We ran PET-OMat-S+D3(BJ) (machine-learned potential) on MgSiN2 (R-3m) and found that its E − E(Pna21) is 208.8 meV/atom. When fluorite-type SiO2 (Fm-3m) is calculated with rigid-ion Morse (force field) (remark: doubtful), the E − E(Pna21) is 1138 meV/atom.